Computed values

crystal & space group & system & theory & remark & result \\
\hline
cubic BAs & #216 & hydrogen-on-arsenic substitution (H_As), neutral, H relaxed off the site, 1e20 defects/cm³ & r2SCAN + T-matrix and Boltzmann transport & this method missed its lab check & lattice thermal conductivity at 300 K with a boundary scattering length of 20 nm 15.9 W/(m·K); lattice thermal conductivity at 300 K with a boundary scattering length of 100 nm 33.7 W/(m·K); lattice thermal conductivity at 300 K with a boundary scattering length of 1000 nm 54.7 W/(m·K) \\
4H-SiC & #186 & copper-on-carbon substitution (Cu_C), 4H polytype, quasi-cubic (k) C site, neutral, 3 unpaired electrons, 1e20 defects/cm³, averaged over directions & PBEsol (partly with r2SCAN force constants) + T-matrix and Boltzmann transport & the same calculation in r2SCAN missed its lab check; leaves out scattering by the defect's spin or reorientation; from a small supercell, whose images affect the defect strongly & lattice thermal conductivity at 300 K with a boundary scattering length of 20 nm 23.5 W/(m·K); lattice thermal conductivity at 300 K with a boundary scattering length of 100 nm 48.2 W/(m·K); lattice thermal conductivity at 300 K with a boundary scattering length of 1000 nm 79.4 W/(m·K) \\
beta-Ga2O3 & - & lithium interstitial (Li_i), charge +1, no free-carrier scattering, 1e20 defects/cm³, axes b < c < a & HSE06 (partly with r2SCAN force constants) + T-matrix and Boltzmann transport & the same calculation in r2SCAN missed its lab check on dopants that give free carriers; the defect's scattering is probably a little low & κL along a at 300 K 11.1 W/(m·K); b-axis lattice thermal conductivity κ_lat at 300 K 17.5 W/(m·K); κph (⊥ ab, T = 300 K) 14.9 W/(m·K) \\
wurtzite ZnO & #186 & carbon-on-zinc substitution (C_Zn), charge +2, C relaxed off the site, no free-carrier scattering, 1e20 defects/cm³, averaged over directions & PBEsol (partly with r2SCAN force constants) + T-matrix and Boltzmann transport & the same calculation in r2SCAN missed its lab check on dopants that give free carriers; the defect's scattering is probably a little low; rough, as an atom is too loosely held to be harmonic & phonon thermal conductivity at 300 K with defect-induced force-constant changes but no mass difference 15.3 W/(m·K) \\
ZnInGaO4 & R3m & vacancy on O's site, ordered model, (1 Ga + 3 Zn)-coordinated O site, charge +2, no free-carrier scattering, 1e20 defects/cm³ & r2SCAN + T-matrix and Boltzmann transport & this method missed its lab check on dopants that give free carriers; the defect's scattering is probably a little low; the real, disordered material conducts heat much less well; a lower structure may have been missed; this charge state may not be the stable one & in-plane (⊥ c) lattice thermal conductivity at 300 K 19.9 W/(m·K); κph(300 K) along c 15.4 W/(m·K) \\
wurtzite BeO & - & chlorine-on-oxygen substitution (Cl_O), charge +1, no free-carrier scattering, averaged over directions & HSE06 (partly with r2SCAN force constants) + T-matrix and Boltzmann transport & the same calculation in r2SCAN missed its lab check on dopants that give free carriers; the defect's scattering is probably a little low & phononic thermal conductivity at 300 K with 1 × 10¹⁷ defects per cubic centimeter 382 W/(m·K); lattice thermal conductivity (LTC) with 1 × 10^18 defects/cm^3 at T = 300 K 378 W/(m·K); phononic thermal conductivity at 300 K with 1 × 10¹⁹ defects per cubic centimetre 343 W/(m·K); κ_latt(300 K) at a defect concentration of 1×10²⁰ cm⁻³ 206 W/(m·K); lattice thermal conductivity at 300 K for a defect concentration of 1 × 10²¹ cm⁻³ 80.5 W/(m·K) \\
MgO (magnesium oxide) & #225 & fluorine interstitial (F_i), charge -1, no free-carrier scattering, 1e20 defects/cm³ & HSE06 (partly with r2SCAN force constants) + T-matrix and Boltzmann transport & the same calculation in r2SCAN missed its lab check on dopants that give free carriers; the defect's scattering is probably a little low; may not be converged in the phonon mesh & lattice thermal conductivity at 300 K with defect scattering from force-constant changes only (defect mass neglected) 35.0 W/(m·K) \\
wurtzite AlN & P63mc & Fe on Al's site, charge +1, 4 unpaired electrons, no free-carrier scattering, 1e20 defects/cm³, averaged over directions & HSE06 (partly with r2SCAN force constants) + T-matrix and Boltzmann transport & the same calculation in r2SCAN missed its lab check on dopants that give free carriers; leaves out scattering by the defect's spin or reorientation & κ_lat at 300 K with the defects modeled as pure mass disorder 227 W/(m·K) \\
cubic GaAs & - & erbium-on-gallium substitution (Er_Ga), neutral, 1e20 defects/cm³ & HSE06 (partly with r2SCAN force constants) + T-matrix and Boltzmann transport & the same calculation in r2SCAN missed its lab check; from a small supercell, whose images affect the defect strongly & κ_lat at 300 K with the defects modeled as pure mass disorder 30.3 W/(m·K); phonon thermal conductivity at 300 K with defect-induced force-constant changes but no mass difference 24.3 W/(m·K) \\
C & #227 & oxygen interstitial (O_i), neutral & PBEsol (partly with r2SCAN force constants) + T-matrix and Boltzmann transport & the same calculation in r2SCAN missed its lab check; from a small supercell, whose images affect the defect strongly & phononic thermal conductivity at 300 K with 1 × 10¹⁷ defects per cubic centimeter 2310 W/(m·K); lattice thermal conductivity (LTC) with 1 × 10^18 defects/cm^3 at T = 300 K 2260 W/(m·K); phononic thermal conductivity at 300 K with 1 × 10¹⁹ defects per cubic centimetre 1900 W/(m·K); κ_latt(300 K) at a defect concentration of 1×10²⁰ cm⁻³ 999 W/(m·K); lattice thermal conductivity at 300 K for a defect concentration of 1 × 10²¹ cm⁻³ 361 W/(m·K) \\
diamond-cubic Ge & #227 & substitutional oxygen atom (O_Ge), charge -2, O relaxed off the site, like an interstitial beside a vacancy, no free-carrier scattering, 1e20 defects/cm³ & r2SCAN + T-matrix and Boltzmann transport & this method missed its lab check on dopants that give free carriers; rough, as its electronic state depends on the k-points; rough, as an atom is too loosely held to be harmonic; sensitive to a small gap between the defect's levels & lattice thermal conductivity at 300 K with a boundary scattering length of 20 nm 5.58 W/(m·K); lattice thermal conductivity at 300 K with a boundary scattering length of 100 nm 9.07 W/(m·K); lattice thermal conductivity at 300 K with a boundary scattering length of 1000 nm 12.9 W/(m·K) \\
bixbyite In2O3 & - & chlorine-on-oxygen substitution (Cl_O), charge +1, no free-carrier scattering, 1e20 defects/cm³ & PBEsol (partly with r2SCAN force constants) + T-matrix and Boltzmann transport & the same calculation in r2SCAN missed its lab check on dopants that give free carriers; the defect's scattering is probably a little low & phonon thermal conductivity at 300 K with defect-induced force-constant changes but no mass difference 11.6 W/(m·K) \\